Computed values

When PbV3O6(PO4) (P21/c) is calculated with r²SCAN+U, the calculated Eg^dir is 1.59 eV. When Cs2CuO2 (I4/mmm, no. 139) is calculated with HSE06, the calculated Eg^dir is 2.10 eV and the ρ is 4.46 g/cm³. When Na4LiF5 (Imm2, no. 44) is calculated with HSE06, the calculated Eg^dir is 8.88 eV. We ran HSE06 on LiAlTe2 (P3m1) and found that its calculated Eg^dir is 1.24 eV. When Hf2Co2SbAs (I-42d) is calculated with HSE06, the calculated Eg^dir is 1.59 eV. We ran HSE06+D3 on SrSiOTeSe (P2_12_12_1, no. 19) and found that its calculated Eg^dir is 2.98 eV and its ρ is 4.83 g/cm³. We ran r2SCAN on Cs2ThPaF11 (Cm) (no spin) and found that its calculated Eg^dir is 4.65 eV. We ran HSE06 on Mg2SbI (P-3m1, no. 164) and found that its calculated Eg^dir is 2.40 eV.